First-principles data

* Cl6 Hg1 Th1 in R3̄, no. 148: r2SCAN+rVV10 computed smallest direct gap 3.17 eV, computed Eg (with SOC) 3.14 eV
* Mo1 Na2 O6 U1 in P2₁/c, no. 14: HSE06 computed smallest direct gap 1.13 eV
* Cu1 Li1 Te2 Tl2 in Ibam, no. 72: r2SCAN+rVV10 computed smallest direct gap 0.67 eV, computed Eg (with SOC) 0.53 eV
* C9H10BF4NO2 in P-1: HSE06 computed smallest direct gap 3.73 eV, computed Eg (with SOC) 3.65 eV
* C₆H₄Br₂S₃ in P2₁/c, no. 14: HSE06 computed smallest direct gap 3.87 eV, computed Eg (with SOC) 3.82 eV
* C₆H₅N₃O₂ in P2₁2₁2₁, no. 19: HSE06 computed smallest direct gap 2.84 eV, computed Eg (with SOC) 2.61 eV
* Cu2 P1 S5 in P1, no. 1: HSE06 computed smallest direct gap 1.12 eV
* K3 La2 Se6 Tb1 in C2/m, no. 12: HSE06 (remark: 4f levels left out) computed smallest direct gap 3.21 eV